Computed values

transition-state theory on HSE06-D3(BJ)//r2SCAN+rVV10 run on amorphous HfO2 with 6.7 OH per nm², tetrakis(dimethylamido)hafnium adsorbed on a full inhibitor layer of 1,2,4-triazole (bound by triazole + OH* → C2H2N3* + H2O; 4.2 per nm²), 1.19 nm² cell, gas at 10 Pa (remark: not checked against measurements; one patch of a glass that a learned potential made; with estimated vibrations) finished: log10 θ_eq of the intact molecule at 250 °C, neglecting reactions = -5.7
transition-state theory on r2SCAN+rVV10 run on bare TiN(100) surface, MoO2Cl2 adsorbed on a full inhibitor layer of acetylacetone (enol) (bound by Hacac → C5H7O2* + ½ H2; 3.4 per nm²), less one molecule per cell,, in-plane cell area 1.78 nm², pressure of the gas 10 Pa (remark: not checked against measurements; it binds more strongly between the inhibitors; the adsorbed precursor is ionized, so this holds only at about one per cell; with estimated vibrations) finished: log10 θ_eq of the intact molecule at 400 °C, neglecting reactions = -4.9
transition-state theory on HSE06-D3(BJ)//r2SCAN+rVV10 run on a-TiO2 with an OH site density of 4.1 sites/nm², bis(ethylcyclopentadienyl)ruthenium adsorbed on a full inhibitor layer of pyridine (bound by pyridine + H* → C5H6N*; 1.4 per nm²), less one molecule per cell,, in-plane cell area 1.46 nm², pressure of the gas 10 Pa (remark: not checked against measurements; one patch of a glass that a learned potential made; with estimated vibrations) finished: log10 θ_eq of the intact molecule at 250 °C, neglecting reactions = -4.3
transition-state theory on r2SCAN+rVV10 run on bare Cu(111), tricarbonyl(trimethylenemethane)ruthenium adsorbed on a full inhibitor layer of iodoethane (bound by EtI → C2H5* + I*; 2.7 per nm²), 1.48 nm² cell, gas at 10 Pa (remark: not checked against measurements; with estimated vibrations) finished: log10 θ_eq of the intact molecule at 250 °C, neglecting reactions = -10.0
transition-state theory on HSE06-D3(BJ)//r2SCAN+rVV10 run on a-Si3N4 with 4.3 NH2/nm² and 4.3 NH/nm², HfCl4 adsorbed on a full inhibitor layer of butylamine (bound by BuNH2 → C4H11N*; 1.7 per nm²), less one molecule per cell,, in-plane cell area 1.16 nm², pressure of the gas 10 Pa (remark: not checked against measurements; one patch of a glass that a learned potential made; the slab has a lower form; with estimated vibrations) finished: log10 θ_eq of the intact molecule at 250 °C, neglecting reactions = 0.0
transition-state theory on optB88-vdW//r2SCAN+rVV10 run on clean Ru(0001), (cyclopentadienyl)tris(dimethylamido)hafnium adsorbed on a full inhibitor layer of HCOOH (bound by HCOOH → CHO2* + ½ H2; 7.6 per nm²), less one molecule per cell,, in-plane cell area 1.57 nm², pressure of the gas 10 Pa (remark: not checked against measurements; with estimated vibrations) finished: log10 θ_eq of the intact molecule at 250 °C, neglecting reactions = -4.6
transition-state theory on ωB97M-V//r2SCAN+rVV10 run on a-Ta2O5 with an OH site density of 4.7 sites/nm², (dimethylamino)trimethylsilane adsorbed, in-plane cell area 1.27 nm², pressure of the gas 10 Pa (remark: not checked against measurements; one patch of a glass that a learned potential made; the slab has a lower form) finished: log10 θ_eq of the intact molecule at 250 °C, neglecting reactions = -2.7
transition-state theory on optB88-vdW//r2SCAN+rVV10 run on clean W(110), pentakis(dimethylamido)tantalum adsorbed on a full inhibitor layer of (dimethylamino)trimethylsilane (bound by SiMe3(NMe2) → SiC5H14N* + ½ H2; 2.0 per nm²), less one molecule per cell,, in-plane cell area 1.48 nm², pressure of the gas 10 Pa (remark: not checked against measurements; its electronic state is in doubt; with estimated vibrations) finished: log10 θ_eq of the intact molecule at 250 °C, neglecting reactions = -2.3